the gas-phase reaction Si(NEtMe)(OMe)3 → Si(OMe)3 + NEtMe / a collision-limit estimate on ωB97M(2)//PBE0-D3(BJ) (remark: not checked against measurements) / log10 of an upper bound on the high-pressure rate constant in s⁻¹ at 200 °C -27.2 / log10 of an upper bound on the high-pressure rate constant in s⁻¹ at 300 °C -18.9 / log10 of an upper bound on the high-pressure rate constant in s⁻¹ at 400 °C -13.1
gas-phase reaction AlCl2(OtBu) → AlCl(OtBu) + Cl / a collision-limit estimate on ωB97M(2)//PBE0-D3(BJ) (remark: not checked against measurements) / log10 of an upper bound on the high-pressure rate constant in s⁻¹ at 200 °C -36.6 / log10 of an upper bound on the high-pressure rate constant in s⁻¹ at 300 °C -27.2 / log10 of an upper bound on the high-pressure rate constant in s⁻¹ at 400 °C -20.7
the gas-phase reaction [Sr(NEt2)2]2 → 2 Sr(NEt2)2 / a collision-limit estimate on ωB97M(2)//PBE0-D3(BJ) (remark: not checked against measurements) / log10 of an upper bound on the high-pressure rate constant in s⁻¹ at 200 °C -4.2 / log10 of an upper bound on the high-pressure rate constant in s⁻¹ at 300 °C 0.3 / log10 of an upper bound on the high-pressure rate constant in s⁻¹ at 400 °C 3.5
gas-phase reaction [InH2(OEt)]2 → 2 InH2(OEt) / a collision-limit estimate on ωB97M(2)//PBE0-D3(BJ) (remark: not checked against measurements) / log10 of an upper bound on the high-pressure rate constant in s⁻¹ at 200 °C -3.4 / log10 of an upper bound on the high-pressure rate constant in s⁻¹ at 300 °C 0.7 / log10 of an upper bound on the high-pressure rate constant in s⁻¹ at 400 °C 3.6
gas-phase reaction Hf(NMe2)3(OEt) → Hf(NMe2)3 + OEt / a collision-limit estimate on CCSD(T)//PBE0-D3(BJ) (remark: not checked against measurements) / log10 of an upper bound on the high-pressure rate constant in s⁻¹ at 200 °C -38.1 / log10 of an upper bound on the high-pressure rate constant in s⁻¹ at 300 °C -28.0 / log10 of an upper bound on the high-pressure rate constant in s⁻¹ at 400 °C -21.0
gas-phase reaction NbCl5(NH3) → NbCl5 + NH3 / a collision-limit estimate on ωB97M(2)//PBE0-D3(BJ) (remark: not checked against measurements) / log10 of an upper bound on the high-pressure rate constant in s⁻¹ at 200 °C 4.0 / log10 of an upper bound on the high-pressure rate constant in s⁻¹ at 300 °C 6.1 / log10 of an upper bound on the high-pressure rate constant in s⁻¹ at 400 °C 7.5
the gas-phase reaction LiCp → Li + Cp / a collision-limit estimate on CCSD(T)//PBE0-D3(BJ) (remark: not checked against measurements) / log10 of an upper bound on the high-pressure rate constant in s⁻¹ at 200 °C -21.7 / log10 of an upper bound on the high-pressure rate constant in s⁻¹ at 300 °C -14.8 / log10 of an upper bound on the high-pressure rate constant in s⁻¹ at 400 °C -10.0
gas-phase reaction SnF(OH)3 → Sn(OH)3 + F / a collision-limit estimate on ωB97M(2)//PBE0-D3(BJ) (remark: not checked against measurements) / log10 of an upper bound on the high-pressure rate constant in s⁻¹ at 200 °C -35.3 / log10 of an upper bound on the high-pressure rate constant in s⁻¹ at 300 °C -26.2 / log10 of an upper bound on the high-pressure rate constant in s⁻¹ at 400 °C -19.9
gas-phase reaction RuCpH(CO)2 → RuCp(CO)2 + H / a collision-limit estimate on CCSD(T)//PBE0-D3(BJ) (remark: not checked against measurements) / log10 of an upper bound on the high-pressure rate constant in s⁻¹ at 200 °C -18.6 / log10 of an upper bound on the high-pressure rate constant in s⁻¹ at 300 °C -12.4 / log10 of an upper bound on the high-pressure rate constant in s⁻¹ at 400 °C -8.1
gas-phase reaction SbMe2(SiMe3) → SbMe2 + SiMe3 / a collision-limit estimate on r²SCAN-D4//PBE0-D3(BJ) (remark: not checked against measurements) / log10 of an upper bound on the high-pressure rate constant in s⁻¹ at 200 °C -7.1 / log10 of an upper bound on the high-pressure rate constant in s⁻¹ at 300 °C -2.6 / log10 of an upper bound on the high-pressure rate constant in s⁻¹ at 400 °C 0.5
gas-phase reaction PCl5 → PCl4 + Cl / a collision-limit estimate on CCSD(T)//PBE0-D3(BJ) (remark: not checked against measurements) / log10 of an upper bound on the high-pressure rate constant in s⁻¹ at 200 °C -7.1 / log10 of an upper bound on the high-pressure rate constant in s⁻¹ at 300 °C -2.6 / log10 of an upper bound on the high-pressure rate constant in s⁻¹ at 400 °C 0.5
gas-phase reaction AlF3(AsH3) → AlF3 + AsH3 / a collision-limit estimate on CCSD(T)//PBE0-D3(BJ) (remark: not checked against measurements) / log10 of an upper bound on the high-pressure rate constant in s⁻¹ at 200 °C 9.8 / log10 of an upper bound on the high-pressure rate constant in s⁻¹ at 300 °C 11.0 / log10 of an upper bound on the high-pressure rate constant in s⁻¹ at 400 °C 11.8